Computed values

Cu$_4$Zn$_2$SiGeS$_8$ (Amm2)
functional: LAK
hole effective mass m$_h$* harmonically averaged over directions: 0.608 mₑ

MgSe$_2$ (C2/c)
functional: DFT-PBEsol
bulk elastic modulus: 43 GPa

Cu$_2$CdGeS$_4$ (copper cadmium germanium sulfide) (Pmn2$_1$), under an applied pressure of 12 GPa
functional: vdW-DF
theoretical minimum vertical band gap: 0.866 eV
expt.: Cu2CdGeS4 (orthorhombic, Pmn21) at ambient pressure: band gap 2.05 eV

Ir$_7$RhNi$_2$ (P3m1), +3% [0001] uniaxial strain, lateral dimensions fixed
functional: DFT-r2SCAN
remark: doubtful: the average over energy may be far from the value at the Fermi level itself, and can even change the other way
DOS within ~0.2 eV of E$_F$: 1.445 states/eV per atom

Ga$_6$PAs$_5$ (Cm)
functional: DFT-r2SCAN
atomic volume: 22.3 Å^3/atom

Hg$_3$ZnS$_2$Te$_2$ (P3m1), biaxially strained by -2.4% in the (0001) plane
functional: DFT-r2SCAN
unit-cell parameter a: 4.231 angstrom
c-axis length: 14.52 angstrom
calculated density: 7.279 g/cm3
mean nearest-neighbour distance: 2.533 angstrom
shortest Te–neighbor distance in the first coordination shell: 2.622 angstrom
d$_{max}$ from Te to its first coordination shell: 2.800 angstrom

Sr$_3$Nb$_2$O$_8$ (R$\bar{3}$m)
functional: DFT-r2SCAN
atomic volume: 15.7 Å^3/atom

AlBNSb (P3m1)
functional: optB86b-vdW
DOS within ~0.4 eV of E$_F$: 0.246 states/eV per atom

Pt2PdNi4 (C2/m), spins alternating (010) planes
functional: BEEF-vdW
remark: doubtful: it includes the strain energy of another functional's geometry
energy with respect to the ferromagnetically initialized state: 53.67 meV per Ni atom

CuGaO$_2$ (copper gallium oxide) (Pna2$_1$), -1.6% uniaxial strain parallel to [001]
functional: mBEEF
median photon energy of the optical transitions: 4.845 eV

NbTi$_4$Mo$_5$ (P4/mmm)
functional: PET-OMat-S (machine-learned potential)
E$_f$: -0.04 eV/atom

B$_2$AsSb (R3m)
functional: revPBE0
atomic volume: 15.9 Å^3/atom

wurtzite mercury sulfide (P6$_3$mc)
functional: AM05
G$_{VRH}$: 13.12 GPa
polycrystalline Young's modulus (Hill): 36.62 GPa
C$_{11}$: 78.89 GPa
C$_{12}$: 54.33 GPa
C$_{13}$: 43.54 GPa
C$_{33}$: 84.76 GPa

MgPb$_3$S$_2$Se$_2$ (R3m)
functional: DFT-r2SCAN
conduction-band effective mass: 0.27 mₑ

Y4Ag3Hg (P4/mmm)
functional: DFT (LDA)
DOS within ~0.2 eV of E$_F$: 0.774 states/eV per atom

Rh3Cu2Ag2 (I4mm)
functional: DFT-PBEsol
DOS within ~0.4 eV of E$_F$: 0.983 states/eV per atom
electron spin polarization in an energy window around E$_F$: -2.70 %
largest on-site spin moment: 0.174 μB
relative energy vs. Cmcm ordering: -19.61 meV per atom

Y$_2$TiMoCSi$_2$ (Cm), Cm atomic arrangement with 33% mixed pairs
functional: DFT-r2SCAN
E$_f$: -0.73 eV/atom

IrCo$_6$Ag$_5$ (Cmmm)
functional: HSE12
net magnetization: 1.13 μB/atom

RuPt$_4$Ni$_3$ (I4/mmm)
functional: r2SCAN+rVV10
net magnetization: 0.60 μB/atom

Sr$_4$Ga$_3$Si (Pmm2)
functional: DFT-PBEsol
E$_f$: -0.43 eV/atom

Ta$_4$Co$_5$ (I4/mmm)
functional: DFT-r2SCAN
unit-cell parameter a: 8.043 angstrom
c-axis length: 3.748 angstrom
calculated density: 13.95 g/cm3
mean nearest-neighbour distance: 2.499 angstrom

Pb$_3$SrTa$_2$Se$_9$ (P$\bar{3}$m1)
functional: DFT-HSE06
atomic volume: 31.5 Å^3/atom

zinc blende magnesium selenide (F$\bar{4}$3m), biaxially strained by +1.5% in the (001) plane
functional: HSE06+BSE
spectral reflectance at 589 nm: 17.73 %
index of refraction at 589 nm: 2.454
expt.: unstrained MgSe (phase not stated): refractive index 2.44 (at 589 nm)

MgCdScN (Pm), Pm order with 33% unlike pairs
functional: DFT-PBEsol
relative energy vs. P2/m ordering: -9.842 meV per atom

MgGe$_5$O$_6$ (P4mm), under an applied pressure of 3 GPa
functional: r2SCAN+rVV10
conduction-band effective mass: 0.41 mₑ

Ca$_2$Au$_3$Ga (R$\bar{3}$m), with the lattice vectors of Ca$_2$Pd$_3$Ga
functional: DFT-r2SCAN
theoretical band-gap energy: 0.00 eV

TiFe$_2$Al (P4/mmm), biaxially strained by -2.25% in the (100) plane
functional: vdW-DF2
atomic volume: 12.6 Å^3/atom

Co$_7$Sn (Fm$\bar{3}$m), +2.4% [110] uniaxial strain, lateral dimensions fixed
functional: DFT-PBEsol
DOS within ~0.2 eV of E$_F$: 1.358 states/eV per atom
electron spin polarization in an energy window around E$_F$: -69.04 %
largest on-site spin moment: 1.705 μB
magnetocrystalline anisotropy energy E$_{MCA}$ (positive favors an easy axis): -0.003 meV per atom
magneto-crystalline anisotropy energy (MAE) per volume (positive values favour an easy axis): -0.047 MJ/m³
orbital contribution to the magnetic moment of the most magnetic element: 0.075 μB

GaAl$_3$SbPAs$_2$ (Imm2), Imm2 atomic arrangement with 50% mixed pairs
functional: DFT-r2SCAN
atomic volume: 23.8 Å^3/atom

Cd$_2$PbS$_3$ (I4/mmm)
functional: SevenNet-l3i5 (machine-learned potential)
bulk elastic modulus: 63 GPa

C$_4$H$_{16}$B$_5$NO$_{11}$ (P1), biaxially strained by +1.5% in the (001) plane
functional: r2SCAN+D3(BJ)
remark: doubtful: the cell isn't fully relaxed
conduction-band effective mass: 0.71 mₑ

SrPdH$_6$ (R$\bar{3}$m)
functional: DFT-HSE06
atomic volume: 10.4 Å^3/atom